Calculated properties

* a shorted capacitor of wurtzite ZnO (0001) between N-ended TaN(111) electrodes, 8 cation planes thick, rock-salt TaN strained to fit the film, abrupt single-domain model: r²SCAN+rVV10 (remark: not checked against measurements) lower principal value of the electrode's lattice-mismatch strain when fitted to the film (positive if stretched) 4.0 %, first principal strain ε_1 of the electrode lattice-matched to the film (tension positive) 4.0 %
* capacitor stack at 0 V (film: wurtzite Al0.75Sc0.25N (0001), both electrodes: B-terminated ZrB2 (0001)), t = 8 cation layers, ordered zigzag chains of minority cations, ZrB2 (AlB2 type) strained to film, monodomain, abrupt interfaces: r²SCAN+rVV10 (remark: not checked against measurements) lower principal value of the electrode's lattice-mismatch strain when fitted to the film (positive if stretched) 1.4 %, first principal strain ε_1 of the electrode lattice-matched to the film (tension positive) 2.0 %
* MFM capacitor at 0 V (ferroelectric: Pca21 ZrO2 (001), both electrodes: Ni-terminated NiSi2 (001)), idealized single-domain stack with sharp interfaces, film of 8 cation planes, its in-plane lattice imposed on NiSi2 (CaF2 prototype), polarization taken as the change from cubic fluorite: r²SCAN+rVV10 (remark: not checked against measurements) lower principal value of the electrode's lattice-mismatch strain when fitted to the film (positive if stretched) -5.8 %, first principal strain ε_1 of the electrode lattice-matched to the film (tension positive) -1.9 %
* capacitor stack at 0 V (film: wurtzite GaN (0001), both electrodes: Zr-terminated ZrB2 (0001)), 8 cation planes in the film, lattice mismatch taken up by straining the AlB2-type ZrB2, sharp-interface monodomain model: r²SCAN+rVV10 (remark: not checked against measurements) lower principal value of the electrode's lattice-mismatch strain when fitted to the film (positive if stretched) 0.5 %, first principal strain ε_1 of the electrode lattice-matched to the film (tension positive) 0.5 %
* short-circuited W(110)/Pca2_1-Hf0.5Zr0.5O2(001)/W(110) heterostructure, 8 cation layers thick, ordered alloy under -1% biaxial strain, bcc W strained to match the film, abrupt interfaces, single domain, polarization relative to cubic fluorite: r²SCAN+rVV10 (remark: not checked against measurements) lower principal value of the electrode's lattice-mismatch strain when fitted to the film (positive if stretched) -0.7 %, first principal strain ε_1 of the electrode lattice-matched to the film (tension positive) 1.1 %
* short-circuited Nb(110)/wurtzite Al0.67Sc0.33N(0001)/Nb(110) capacitor, 8-cation-layer monodomain film, minority cations ordered in zigzag chains, sharp interfaces, bcc Nb electrodes strained to the film lattice: r²SCAN+rVV10 (remark: not checked against measurements) lower principal value of the electrode's lattice-mismatch strain when fitted to the film (positive if stretched) 2.7 %, first principal strain ε_1 of the electrode lattice-matched to the film (tension positive) 5.1 %
* TaN/Al0.67Sc0.33N/TaN stack in short circuit ((0001)-oriented wurtzite film, Ta-terminated (111) electrodes), 8 cation layers, ordered alloy whose minority cations form zigzag chains, rocksalt TaN pseudomorphic to the film, single ferroelectric domain, abrupt junctions: r²SCAN+rVV10 (remark: not checked against measurements) lower principal value of the electrode's lattice-mismatch strain when fitted to the film (positive if stretched) 4.9 %, first principal strain ε_1 of the electrode lattice-matched to the film (tension positive) 5.4 %
* a shorted capacitor of wurtzite AlN (0001) between W(110) electrodes, 12 cation planes thick, bcc W strained to fit the film, abrupt single-domain model: r²SCAN+rVV10 (remark: not checked against measurements) lower principal value of the electrode's lattice-mismatch strain when fitted to the film (positive if stretched) -1.7 %, first principal strain ε_1 of the electrode lattice-matched to the film (tension positive) 0.4 %
* shorted metal-ferroelectric-metal structure of Pca2_1 ZrO2(001) with O-terminated RuO2(100) as top and bottom electrodes, 8 cation planes thick, rutile RuO2 strained to fit the film, abrupt single-domain model, polarization counted from cubic fluorite: r²SCAN+rVV10 (remark: not checked against measurements) lower principal value of the electrode's lattice-mismatch strain when fitted to the film (positive if stretched) -3.5 %, first principal strain ε_1 of the electrode lattice-matched to the film (tension positive) -0.8 %
* a shorted capacitor of polar (Pca21) ZrO2 (001) between N-ended WN(0001) electrodes, 8 cation planes thick, NiAs-type WN strained to fit the film, abrupt single-domain model, polarization counted from cubic fluorite: r²SCAN+rVV10 (remark: not checked against measurements) lower principal value of the electrode's lattice-mismatch strain when fitted to the film (positive if stretched) -6.8 %, first principal strain ε_1 of the electrode lattice-matched to the film (tension positive) 3.3 %
* shorted SrMoO3(001)/PbZr0.5Ti0.5O3(001)/SrMoO3(001) MFM stack (tetragonal P4mm ferroelectric, MoO2 electrode termination), 17 cation planes thick, ending in PbO, ordered alloy, cubic perovskite SrMoO3 strained to fit the film, abrupt single-domain model: r²SCAN+rVV10 (remark: not checked against measurements) lower principal value of the electrode's lattice-mismatch strain when fitted to the film (positive if stretched) 0.2 %, first principal strain ε_1 of the electrode lattice-matched to the film (tension positive) 0.2 %
* shorted SrRuO3(001)/PbTiO3(001)/SrRuO3(001) MFM stack (tetragonal P4mm ferroelectric, RuO2 electrode termination), film: 25 cation layers, termination: PbO, electrodes: SrRuO3 (cubic perovskite) strained to the film, model: abrupt single-domain: r²SCAN+rVV10 (remark: not checked against measurements) lower principal value of the electrode's lattice-mismatch strain when fitted to the film (positive if stretched) -1.0 %, first principal strain ε_1 of the electrode lattice-matched to the film (tension positive) -1.0 %
* a shorted capacitor of polar (Pca21) Hf0.5Zr0.5O2 (001) between C-ended TaC(111) electrodes, 8 cation planes thick, ordered alloy, rock-salt TaC strained to fit the film, single domain, polarization counted from cubic fluorite: r²SCAN+rVV10 (remark: not checked against measurements) lower principal value of the electrode's lattice-mismatch strain when fitted to the film (positive if stretched) -4.1 %, first principal strain ε_1 of the electrode lattice-matched to the film (tension positive) -3.8 %
* ZrN/GaN/ZrN stack in short circuit ((0001)-oriented wurtzite film, N-terminated (111) electrodes), 8 cation layers thick, rock-salt ZrN strained to match the film, abrupt interfaces, single domain: r²SCAN+rVV10 (remark: not checked against measurements) lower principal value of the electrode's lattice-mismatch strain when fitted to the film (positive if stretched) -1.7 %, first principal strain ε_1 of the electrode lattice-matched to the film (tension positive) -1.7 %
* shorted SrMoO3(001)/KNbO3(001)/SrMoO3(001) MFM stack (tetragonal P4mm ferroelectric, SrO electrode termination), film: 17 cation layers, termination: NbO2, electrodes: SrMoO3 (cubic perovskite) strained to the film, model: abrupt single-domain: r²SCAN+rVV10 (remark: not checked against measurements) lower principal value of the electrode's lattice-mismatch strain when fitted to the film (positive if stretched) -0.3 %, first principal strain ε_1 of the electrode lattice-matched to the film (tension positive) -0.3 %
* shorted ferroelectric capacitor with P4mm PbTiO3(001) meeting the terminal Ru plane of RuAl(001) at both interfaces, thickness 17 cation planes, terminated by TiO2, RuAl in the CsCl structure strained to match the ferroelectric, abrupt junctions, single-domain state: r²SCAN+rVV10 (remark: not checked against measurements) lower principal value of the electrode's lattice-mismatch strain when fitted to the film (positive if stretched) -8.0 %, first principal strain ε_1 of the electrode lattice-matched to the film (tension positive) -8.0 %
* short-circuited Ru(0001)/Pca2_1-ZrO2(111)/Ru(0001) heterostructure, abrupt-interface single-domain slab with 4 cation planes, film lattice imposed in plane on hcp Ru, zero of polarization at cubic fluorite: r²SCAN+rVV10 (remark: not checked against measurements) lower principal value of the electrode's lattice-mismatch strain when fitted to the film (positive if stretched) 0.4 %, first principal strain ε_1 of the electrode lattice-matched to the film (tension positive) 3.1 %
* a shorted capacitor of wurtzite AlN (0001) between Ta(111) electrodes, 8 cation planes thick, bcc Ta strained to fit the film, abrupt single-domain model: r²SCAN+rVV10 (remark: not checked against measurements) lower principal value of the electrode's lattice-mismatch strain when fitted to the film (positive if stretched) 1.7 %, first principal strain ε_1 of the electrode lattice-matched to the film (tension positive) 1.7 %
* a shorted capacitor of wurtzite AlN (0001) between C-ended TiC(111) electrodes, 8 cation planes thick, rock-salt TiC strained to fit the film, abrupt single-domain model: r²SCAN+rVV10 (remark: not checked against measurements) lower principal value of the electrode's lattice-mismatch strain when fitted to the film (positive if stretched) 1.5 %, first principal strain ε_1 of the electrode lattice-matched to the film (tension positive) 1.5 %
* NiSi2/GaN/NiSi2 stack in short circuit ((0001)-oriented wurtzite film, Si-terminated (111) electrodes), 8-cation-plane slab, NiSi2 of the fluorite type strained in plane to fit the ferroelectric, abrupt interfaces, no domain walls: r²SCAN+rVV10 (remark: not checked against measurements) lower principal value of the electrode's lattice-mismatch strain when fitted to the film (positive if stretched) -3.3 %, first principal strain ε_1 of the electrode lattice-matched to the film (tension positive) -3.3 %
* (100)-oriented t-Hf0.5Zr0.5O2 (P42/nmc) between two molybdenum (110) electrodes shorted together, 8 cation planes thick, ordered alloy, clamped to the polar phase's lattice, pseudocubic indices, fourfold axis in the plane along the polar phase's long axis, bcc Mo strained to fit the film, abrupt single-domain model: r²SCAN+rVV10 (remark: not checked against measurements) lower principal value of the electrode's lattice-mismatch strain when fitted to the film (positive if stretched) 0.7 %, first principal strain ε_1 of the electrode lattice-matched to the film (tension positive) 2.6 %
* short-circuited Pt/o-HfO2/Pt heterostructure (polar Pca2_1 phase, all layers (111)-oriented), film: 6 cation layers, single domain, electrodes: FCC Pt strained to film, interfaces: abrupt, polarization reference: cubic fluorite: r²SCAN+rVV10 (remark: not checked against measurements) lower principal value of the electrode's lattice-mismatch strain when fitted to the film (positive if stretched) -3.5 %, first principal strain ε_1 of the electrode lattice-matched to the film (tension positive) -0.9 %
* a shorted capacitor of polar (Pca21) ZrO2 (001) between Hf-ended HfN(111) electrodes, 8 cation planes thick, rock-salt HfN strained to fit the film, abrupt single-domain model, polarization counted from cubic fluorite: r²SCAN+rVV10 (remark: not checked against measurements) lower principal value of the electrode's lattice-mismatch strain when fitted to the film (positive if stretched) -4.9 %, first principal strain ε_1 of the electrode lattice-matched to the film (tension positive) -4.7 %
* NiAl/AlN/NiAl stack in short circuit ((0001)-oriented wurtzite film, Al-terminated (001) electrodes), 8 cation planes in the film, lattice mismatch taken up by straining the CsCl-type NiAl, sharp-interface monodomain model: r²SCAN+rVV10 (remark: not checked against measurements) lower principal value of the electrode's lattice-mismatch strain when fitted to the film (positive if stretched) -6.0 %, first principal strain ε_1 of the electrode lattice-matched to the film (tension positive) -5.0 %
* a shorted capacitor of tetragonal (P4mm) BaTiO3 (001) between Pt(001) electrodes, 17 cation planes thick, ending in TiO2, at -1% biaxial strain, fcc Pt strained to fit the film, abrupt single-domain model: r²SCAN+rVV10 (remark: not checked against measurements) lower principal value of the electrode's lattice-mismatch strain when fitted to the film (positive if stretched) -0.2 %, first principal strain ε_1 of the electrode lattice-matched to the film (tension positive) -0.2 %
* zero-bias (short-circuit) capacitor with Mo(110) contacts on both sides of a P21/c ZrO2(001) layer, 8 cation planes thick, clamped to the polar phase's lattice, twofold axis a along the polar phase's long axis, bcc Mo strained to fit the film, abrupt single-domain model: r²SCAN+rVV10 (remark: not checked against measurements) lower principal value of the electrode's lattice-mismatch strain when fitted to the film (positive if stretched) 1.2 %, first principal strain ε_1 of the electrode lattice-matched to the film (tension positive) 3.0 %
* a shorted capacitor of wurtzite GaN (0001) between Pd(111) electrodes, 8 cation planes thick, fcc Pd strained to fit the film, abrupt single-domain model: r²SCAN+rVV10 (remark: not checked against measurements) lower principal value of the electrode's lattice-mismatch strain when fitted to the film (positive if stretched) -0.1 %, first principal strain ε_1 of the electrode lattice-matched to the film (tension positive) -0.1 %
* a shorted capacitor of tetragonal (P4mm) KNbO3 (001) between TiN(001) electrodes, 17 cation planes thick, ending in KO, rock-salt TiN strained to fit the film, abrupt single-domain model: r²SCAN+rVV10 (remark: not checked against measurements) lower principal value of the electrode's lattice-mismatch strain when fitted to the film (positive if stretched) -6.0 %, first principal strain ε_1 of the electrode lattice-matched to the film (tension positive) -6.0 %
* RuO2/ZnO/RuO2 stack in short circuit ((0001)-oriented wurtzite film, O-terminated (101) electrodes), 8 cation planes thick, rutile RuO2 strained to fit the film, abrupt single-domain model: r²SCAN+rVV10 (remark: not checked against measurements) lower principal value of the electrode's lattice-mismatch strain when fitted to the film (positive if stretched) -3.8 %, first principal strain ε_1 of the electrode lattice-matched to the film (tension positive) 2.6 %
* a shorted capacitor of tetragonal (P4mm) PbTiO3 (001) between Pt(001) electrodes, 17 cation planes thick, ending in TiO2, at -1% biaxial strain, fcc Pt strained to fit the film, abrupt single-domain model: r²SCAN+rVV10 (remark: not checked against measurements) lower principal value of the electrode's lattice-mismatch strain when fitted to the film (positive if stretched) -2.4 %, first principal strain ε_1 of the electrode lattice-matched to the film (tension positive) -2.4 %
* shorted SrRuO3(001)/KNbO3(001)/SrRuO3(001) MFM stack (tetragonal P4mm ferroelectric, RuO2 electrode termination), film: 17 cation layers, termination: KO, electrodes: SrRuO3 (cubic perovskite) strained to the film, model: abrupt single-domain: r²SCAN+rVV10 (remark: not checked against measurements) lower principal value of the electrode's lattice-mismatch strain when fitted to the film (positive if stretched) 1.3 %, first principal strain ε_1 of the electrode lattice-matched to the film (tension positive) 1.3 %
* tetragonal KNbO3(001) thin film (space group P4mm) with rhodium (001) top and bottom electrodes shorted together, 17 cation planes thick, ending in NbO2, fcc Rh strained to fit the film, abrupt single-domain model: r²SCAN+rVV10 (remark: not checked against measurements) lower principal value of the electrode's lattice-mismatch strain when fitted to the film (positive if stretched) 4.6 %, first principal strain ε_1 of the electrode lattice-matched to the film (tension positive) 4.6 %